DFT results

With harmonic transition-state theory on RPBE//rev-vdW-DF2, we obtain for the reaction Ti(N(CH3)2)2Cl2* → Ti(N(CH3)2)Cl2* + N(CH3)2* on Si-terminated C54-TiSi2(111) precovered with 17.6 Ti per nm² (1.36 nm² cell) (remark: the program warned about an electronic state; may be too fast, as any rise to the separated fragments isn't counted) a log10 of the reaction probability per collision from the gas (300 °C) of 0.0. With harmonic transition-state theory on optB88-vdW//rev-vdW-DF2, we obtain for CH3CH2I* → CH2CH2I* + H* on Rh(111) already carrying 6.0 × 10¹⁴ Cl adatoms/cm² (1.01 nm² cell) (remark: the same calculation in rev-vdW-DF2 missed its lab check on clean surfaces' barriers; any barrier to entering the layer is left out) a log10 of the reaction probability per collision from the gas (300 °C, if the layer doesn't block it) of -5.1. With harmonic transition-state theory on rev-vdW-DF2, we obtain for the dissociation of adsorbed HCOOH to adsorbed HCO and OH on the Ir(111) surface with CO preadsorbed at a coverage of 7.8 nm⁻² (1.03 nm² cell) (remark: this method missed its lab check on clean surfaces' barriers; the layer rearranges into a higher form than its reference, and a lower one may exist; any barrier to entering the layer is left out) a log10 of the reaction probability per collision from the gas (300 °C, if the layer doesn't block it) of -6.6. Calculations on the reaction HI* → H* + I* on Si-terminated tetragonal WSi2(112) precovered with 4.8 Cl per nm² (1.24 nm² cell) with harmonic transition-state theory on rev-vdW-DF2 (remark: this method missed its lab check on clean surfaces' barriers; any barrier to entering the layer is left out) yield a log10 of the reaction probability per collision from the gas (300 °C, if the layer doesn't block it) of -3.5. Calculations on the reaction Sc(Me-amd)Cp2* → Sc(CH3NC(CH3)NCH2)Cp2* + H* on Al/Sc-terminated Al3Sc(111) precovered with 10.3 Sc per nm² (2.03 nm² cell, Me-amd: N,N'-dimethylacetamidinate) with harmonic transition-state theory on RPBE//rev-vdW-DF2 (remark: may be too fast, as any rise to the separated fragments isn't counted; further bonds break past the saddle) yield a log10 of the reaction probability per collision from the gas (300 °C) of 0.0. With harmonic transition-state theory on RPBE//rev-vdW-DF2, we obtain for the reaction chd* → cyclo[CH2CHCHCHCHCH]* + H* on Ru(0001) precovered with 1.9 (Cp) per nm² (1.59 nm² cell, chd: 1,3-cyclohexadiene) (remark: any barrier to entering the layer is left out; may be too fast, as any rise to the separated fragments isn't counted) a log10 of the reaction probability per collision from the gas (300 °C, if the layer doesn't block it) of -5.2. Calculations on the reaction Cu(iPr-amd)* → Cu(CH3CH(CH2)NC(CH3)NCH(CH3)CH3)* + H* on Al-terminated θ-CuAl2(001) precovered with 2.7 CH3CH(CH2)CH3 per nm² (1.83 nm² cell, iPr-amd: N,N'-diisopropylacetamidinate) with harmonic transition-state theory on rev-vdW-DF2 (remark: this method missed its lab check on clean surfaces' barriers; the surface itself rearranges; counts from the reactant's rearranged layer; the search may have missed a lower arrangement of the layer; may be too fast, as any rise to the separated fragments isn't counted) yield a log10 of the reaction probability per collision from the gas (300 °C, if the layer doesn't block it) of 0.0. With harmonic transition-state theory on optB88-vdW//rev-vdW-DF2, we obtain for TaI5* → TaI4* + I* on TaSi2(10-12), Si-terminated, 6.5 CH3 nm⁻² precoverage (1.53 nm² cell) (remark: the same calculation in rev-vdW-DF2 missed its lab check on clean surfaces' barriers; the surface itself rearranges; any barrier to entering the layer is left out; may be too fast, as any rise to the separated fragments isn't counted) a log10 of the reaction probability per collision from the gas (300 °C, if the layer doesn't block it) of 0.0. With harmonic transition-state theory on optB88-vdW//rev-vdW-DF2, we obtain for the reaction MoF6* → MoF5* + F* on Si-terminated tetragonal MoSi2(112) precovered with 14.5 F per nm² (1.24 nm² cell) (remark: the same calculation in rev-vdW-DF2 missed its lab check on clean surfaces' barriers; the layer has a lower arrangement that the search missed; the surface itself rearranges; counts from the reactant's rearranged layer; the top may be too high, as its layer is in a higher form than the reactant's; may include a further rebuilding of the surface; any barrier to entering the layer is left out; no saddle was found on the path) a log10 of the reaction probability per collision from the gas (300 °C, if the layer doesn't block it) of 0.0. Calculations on the reaction RhF6* → RhF5* + F* on Si-terminated MnP-type RhSi(011) (axes b < a < c) precovered with 7.6 CH3 per nm² (1.58 nm² cell) with harmonic transition-state theory on r2SCAN+rVV10//rev-vdW-DF2 (remark: the same calculation in rev-vdW-DF2 missed its lab check on clean surfaces' barriers; the layer rearranges into a higher form than its reference, and a lower one may exist; the search may have missed a lower arrangement of the layer; any barrier to entering the layer is left out; may be too fast, as any rise to the separated fragments isn't counted) yield a log10 of the reaction probability per collision from the gas (300 °C, if the layer doesn't block it) of 0.0. With harmonic transition-state theory on rev-vdW-DF2, we obtain for the reaction Si2Cl6* → 2 SiCl3* on Ni-terminated δ-Ni2Si(100) (axes b < a < c) precovered with 1.9 PF3 per nm² (1.05 nm² cell) (remark: this method missed its lab check on clean surfaces' barriers; close to its periodic image, so may depend on the cell's size; any barrier to entering the layer is left out; only an estimate, as no saddle converged) a log10 of the reaction probability per collision from the gas (300 °C, if the layer doesn't block it) of -0.8. With harmonic transition-state theory on rev-vdW-DF2, we obtain for SiH3Cl* → SiH2Cl* + H* on Cl-precovered Co/Si-terminated CoSi(100) (8.5 Cl/nm²) (1.17 nm² cell) (remark: this method missed its lab check on clean surfaces' barriers; the surface itself rearranges) a log10 of the reaction probability per collision from the gas (300 °C, if the layer doesn't block it) of -9.0. Calculations on the reaction MoCp(CO)2(NO)* → MoCp(CO)2* + NO* on Mo(321) precovered with 10.8 H per nm² (1.67 nm² cell) with harmonic transition-state theory on rev-vdW-DF2 (remark: this method missed its lab check on clean surfaces' barriers; a lower path, on which other bonds change too, may exist; may be too fast, as any rise to the separated fragments isn't counted) yield a log10 of the reaction probability per collision from the gas (300 °C, if the layer doesn't block it) of 0.0. With harmonic transition-state theory on optB88-vdW//rev-vdW-DF2, we obtain for the dissociation of Ru(CO)5* into Ru(CO)4* and CO* on the Al-terminated RuAl(100) slab precovered by CO at 6.2 per nm² (1.61 nm² cell) (remark: the same calculation in rev-vdW-DF2 missed its lab check on clean surfaces' barriers; any barrier to entering the layer is left out; may be too fast, as any rise to the separated fragments isn't counted) a log10 of the reaction probability per collision from the gas (300 °C, if the layer doesn't block it) of 0.0. Calculations on the reaction Ni(EtCp)2* → Ni(cyclo[C(CHCH3)CHCHCHCH])(EtCp)* + H* on Ni/Si-terminated NiSi(111) precovered with 3.9 CH3 per nm² (1.54 nm² cell) with harmonic transition-state theory on optB88-vdW//rev-vdW-DF2 (remark: the same calculation in rev-vdW-DF2 missed its lab check on clean surfaces' barriers; any barrier to entering the layer is left out; may be too fast, as any rise to the separated fragments isn't counted) yield a log10 of the reaction probability per collision from the gas (300 °C, if the layer doesn't block it) of -0.2. Calculations on the reaction SiH3Cl* → SiH2Cl* + H* on Si-terminated PtSi(011) (axes b < a < c) precovered with 4.4 PF3 per nm² (1.58 nm² cell) with harmonic transition-state theory on RPBE//rev-vdW-DF2 (remark: the layer has a lower arrangement that the search missed; counts from the reactant's rearranged layer; the search may have missed a lower arrangement of the layer; any barrier to entering the layer is left out) yield a log10 of the reaction probability per collision from the gas (300 °C, if the layer doesn't block it) of -8.7.